Computed values

| formula | space group | case | theory | remark | result |
|---|---|---|---|---|---|
| alpha-quartz SiO2 | P3221 | Sn on Si's site next to a vacancy of O, net spin 1 μB at charge -1 and 0 μB at charge -2 | DD-r2SCAN | the same atoms are lower as another defect | mass-weighted structural difference ΔQ = (Σ m_i ΔR_i²)^½ between charge states -1 and -2 4.32 amu^½ Å; largest shift in atomic position between the relaxed -1 and -2 charge states 0.44 Å |
| the gas-phase dissociative electron attachment e⁻ + Ru(dmae) → Ru + dmae⁻ | - | dmae: 2-dimethylaminoethoxo | ωB97M-V//ωB97X-D3(BJ) | not checked against measurements; a ground state's spin is unsure; an atom's spin-orbit lowering may be too small | 0 K thermochemical threshold energy 1.66 eV |
| isolated Mo adatom on Ru(0001) with 25% Mg in the top layer | - | - | GGA-PBEsol | the added element's arrangement is assumed | ΔE for adatom–surface atom exchange -1.163 eV |
| Cu→Ru substitution (Cu in place of Ru) at the Σ3 (112)[1-10] symmetric tilt GB in CsCl-structure RuAl | - | solute coverage of one atom per 0.87 nm² | r²SCAN | not checked against measurements; the host has moments that may be an artifact | Rice-Wang embrittlement energy per solute atom, signed negative for embrittlers and positive for cohesion enhancers, solute at its lowest-energy site on either fracture surface -0.85 eV; Δ(2γ_int), solute at its most stable site on either fracture surface -0.16 J/m^2; free-surface segregation energy ΔE_seg^FS in RuAl, relative to the solute on a substitutional bulk site, for the most stable site on either fracture surface (negative = segregation favored) -0.96 eV |
| InGaZnO4 (R3m) with Ti on 25% of the In sites (3.1×10²¹ cm⁻³) | - | crystal with Ga and Zn in separate layers, periodic array of neutral dopants, at the undoped r2SCAN lattice, no spin-orbit coupling | r²SCAN | the same calculation in HSE06 missed its lab check; dopant states pin the Fermi level, so the carrier count is an estimate | c-axis electron conductivity mass of the pristine host under equivalent rigid-band n-type doping 0.360 m_e; m*_opt ⊥ c (undoped host, rigid bands, same n) 0.358 m_e |
| H-covered Si(001)-2×1, strained by +3.0% in its plane | - | neutral Al atom on Si's site, 2.51 nm² cell | RPBE//r2SCAN+rVV10 | r2SCAN+rVV10 missed its lab check | layer-9-to-top-layer segregation energy, negative values favour segregation 0.13 eV; segregation energy from layer 9 to layer 2, negative if favorable 0.04 eV; segregation energy from the ninth to the third atomic layer (between the dimer rows), negative if favourable -0.22 eV; segregation energy from layer 9 to layer 3 (beneath a dimer row), negative if favorable 0.23 eV; fourth-layer segregation energy between the dimer rows, referenced to the ninth layer, negative if favourable -0.12 eV; segregation energy from the ninth to the fourth atomic layer (under a dimer row), negative if favourable 0.17 eV |
| surface reaction SiFN(CH3)2(ad) → N(CH3)2(ad) + SiF(ad) on Si-terminated MoSi2(10-11) (hexagonal phase) | - | - | optB88-vdW//rev-vdW-DF2 | not checked against measurements | surface reaction energy ΔE, each adsorbate in its own cell 0.12 eV |
| Cl occupying the oxygen site in amorphous 1:1:2 In-Ga-Zn oxide | - | where the host O had bonds of 1.88 Å to Ga and 2.02, 2.07 and 2.08 Å to Zn, Fermi level at the bottom of the conduction band, with respect to 1/2 Cl2 and 1/2 O2 | HISS | a learned potential made the glass; not checked against measurements; one site in one model; may include the glass's own relaxation | E_form, charge state +1 2.52 eV; E_form, charge state -1 4.55 eV |
| SiO2 on Si(001) (model 2) | - | mean line of the regular Si atoms inside the Si in a stack | HSE06 ΔSCF | one small model of the interface | Si 2p BE (vs. Si VBM, calibrated to one measured line) 99.14 eV |
| (010) slab in vacuum with 3 cation layers cleaved from bulk θ-Al2O3 (space group C2/m) | - | indices defined for lattice constants 11.8, 2.9, 5.6 Å, nothing adsorbed | r2SCAN+rVV10 | not checked against measurements; the film left that phase as it relaxed, and what it became depends on the search; the k-mesh can miss a band edge | ionisation energy (mean of both faces) 7.85 eV; electron affinity E_vac − E_C (avg. of both sides) 3.27 eV; calculated energy gap (counting any surface states) 4.58 eV |
| the first intermediate in the aqueous cleavage of the Si-N bond of Si(NH2)2(OH)-NHSiH3 (a cluster model of silicon nitride) by HF with H3PO4 | - | 3 further explicit waters, etchant at 1 mol/L, its parts already together, associative path; at this point: adduct | B3LYP-D4/C-PCM | - | Si–N distance to the leaving group 1.713 Å; Si–F bond distance (new bond) 1.703 Å; bond angle between the newly attached and departing groups 92 degrees |
| amorphous Ga-Zn-O with Ga:Zn = 2:1 | - | O atom (bonded to 2 Ga and 1 Zn; 2.33 Å from the defect) at an O vacancy (charge 0; the missing O was bonded to 3 Ga; nearest metals Ga at 1.4 Å, Ga at 1.6 Å, Ga at 2.3 Å, Zn at 3.2 Å and Ga at 3.3 Å) | HSE06 on r2SCAN geometries | such values missed their lab check; a learned potential made the glass | electric quadrupole coupling constant C_Q of the O-17 nucleus -4.31 MHz |
| gas-phase dissociation WEtF5⁺ → WEtF4⁺ + F | - | - | ωB97M-V//ωB97X-D3(BJ) | not checked against measurements | dissociation energy D_0 2.77 eV |
| the coincidence interface of Rh(111) with Ti-terminated TiN(111) | - | matched at 16:13 surface cells, rotated by 13.9°, TiN strained by -0.4% and -0.4% | r²SCAN | this method missed its lab check; an idealized interface; its electronic or magnetic state is unsure | work of adhesion of the interface 5.56 J/m^2 |
| Cl added to a threefold-coordinated C atom (bonded to three Si) near the interface of SiO2 with the polar surfaces of 4H-SiC | - | distance from interface 2 1.0 Å, within 4H-SiC, (000-1) C-face in contact with SiO2 | HISS | one site in one model; the site was built around H, so may be tight; a lower structure may be missing; not checked against measurements | energy change on passivation with the atomic chemical potential set by Cl2 molecules and the Fermi level at the center of the 4H-SiC bandgap (negative if energy is released) -0.48 eV; passivation reaction energy (negative if exothermic) from HCl, releasing 1/2 H2 (Fermi level at mid-gap of 4H-SiC) 0.54 eV |
| silicon (100)-(2×1) with a single hydrogen on each dimer atom | - | etch step (*Si)2(*SiH)SiH + H2O(g) → (*Si)(*SiH)SiH(OH) + *SiH (H2O breaking the Si-Si back bond), surface unit cell of 1.18 nm² | transition-state theory on RPBE//r2SCAN+rVV10 | r2SCAN+rVV10 missed its lab check on barriers | log10 of the gas-surface reaction rate per open site in s⁻¹ at 1 Torr and 25 °C, gas phase as the initial state -26.0; log10 of the gas-surface reaction rate per open site in s⁻¹ at 1 Torr and 250 °C, gas phase as the initial state -13.8; log10 of the gas-surface reaction rate per open site in s⁻¹ at 1 Torr and 600 °C, gas phase as the initial state -7.2 |
| aqueous acid attack by H3O⁺ on cluster-modeled GaAs (Ga(OH)2(H2O)-AsH2) with hydrolytic Ga-As bond rupture | - | 1 further explicit water, etchant at 1 mol/L, hydrolysis | ωB97M-V/SMD//B3LYP-D4 | this method missed its lab check; the change with temperature is unreliable; the metal has fewer neighbors than in many solids, so may react far more easily than its film; the metal may hold too few waters; with so few waters the separated reactants lie too high, so the etchant seems too reactive; ωB97M-V's barriers on metals are below measured ones | activation free energy at 80 °C (largest rise from the reactants or any earlier minimum) 72.6 kJ mol⁻¹; log10 of the per-bond transition state theory rate in s⁻¹ at 80 °C in 1 M etchant 2.1; activation free energy at 160 °C (largest rise from the reactants or any earlier minimum) 72.0 kJ mol⁻¹; log10 of the per-bond transition state theory rate in s⁻¹ at 160 °C in 1 M etchant 4.3 |
| Nb–O bond cleavage in NbO(OH)2-ONbO(OH)2 (a cluster model of Nb2O5) by H3PO4 in aqueous solution | - | pathway with the entering group first bound to the metal, at 1 M etchant with 3 more explicit waters | ωB97M-V/SMD//B3LYP-D4 | this method missed its lab check; rough, as its top isn't a saddle; the metal has fewer neighbors than in many solids, so may react far more easily than its film; the metal may hold too few waters; ωB97M-V's barriers on metals are below measured ones; forms with a further bridge, which can be much lower, were left out | gas-phase electronic term ΔE‡_gas of the Gibbs energy of activation at 25 °C 28.3 kJ mol⁻¹; continuum solvation term of the activation Gibbs energy ΔG‡ at 25 °C 17.0 kJ mol⁻¹; ΔZPE‡ at 25 °C -4.0 kJ mol⁻¹; finite-temperature enthalpy correction to the Gibbs free energy barrier (without ZPVE) at 25 °C -0.5 kJ mol⁻¹; entropic contribution (−TΔS‡) to the Gibbs free energy of activation at 25 °C 1.1 kJ mol⁻¹ |
| Si vacancy near the SiO2/Si0.75Ge0.25(001) interface (Si0.75Ge0.25 strained to Si) | - | 2.0 Å into the Si0.75Ge0.25 from interface 2, site bonded to 4 Si | HISS | one site in one model; one charge is only metastable; the defect moves or rebonds away from this site; includes a wider rearrangement of the stack; not converged with the cell's size; the same calculation in HSE06 missed its lab check | (+2/0) charge transition level above the VBM of Si0.75Ge0.25 -0.68 eV; (0/-1) charge transition level above the VBM of Si0.75Ge0.25 1.55 eV; (0/-2) charge transition level above the VBM of Si0.75Ge0.25 1.55 eV; (-1/-2) charge transition level above the VBM of Si0.75Ge0.25 1.54 eV |
| Si3H8* on Si-terminated C54-TiSi2(111) precovered with 8.8 Si*/nm² | - | 1.36 nm² surface supercell | RPBE//rev-vdW-DF2 | the same calculation in rev-vdW-DF2 missed its lab check on clean surfaces | chemisorption or physisorption energy (negative if bound) 0.34 eV |
| Sn in place of one Al atom 2.1 Å below the Al/Co-terminated CoAl(110) surface | - | - | BEEF-vdW on rescaled rev-vdW-DF2 geometries | the same calculation in rev-vdW-DF2 missed its lab check on pure metals | substitution energy E_sub (Sn from solid α-Sn, Al to solid Al) 1.80 eV; segregation energy relative to the equivalent site 4.1 Å below the surface (negative if this site is favored) -0.20 eV |
| an interstitial N2 molecule in amorphous In-Ga-Zn oxide (In:Ga:Zn = 2:1:1) | - | at a site beside a void where it rests at charge 0 as an N2 molecule, with N bonded to In at 2.53 Å, and N bonded to Zn at 2.36 Å, In at 2.61 Å, Fermi level at the conduction band minimum, against N2 gas | HISS | a learned potential made the glass; not checked against measurements; without dispersion; one site in one model | E_form, charge state 0 1.56 eV |
| ferroelectric orthorhombic ZrO2 | - | arsenic atom occupying an oxygen lattice site (As_O), at the 4a Wyckoff position, nearest neighbours 3 Zr + 1 O, d_avg = 2.23 Å, Δμ_i = 0 for all exchanged species, referenced to the pure elements | r2SCAN with HSE06 band edges | not checked against measurements | defect formation enthalpy with the Fermi energy at midgap 8.69 eV; thermodynamically stable charge state at E_F = E_VBM + E_g/2 1 e |
| amorphous In-Ga-O with In:Ga = 1:2 | - | O atom (bonded to 1 In and 2 Ga; 3.76 Å from the defect) at an O vacancy (charge 0; the missing O was bonded to 1 In and 2 Ga; nearest metals Ga at 1.6 Å, Ga at 1.8 Å, In at 2.2 Å, Ga at 3.2 Å and Ga at 3.5 Å) | HSE06 on r2SCAN geometries | such values missed their lab check; a learned potential made the glass | electric quadrupole coupling constant C_Q of the O-17 nucleus -4.98 MHz |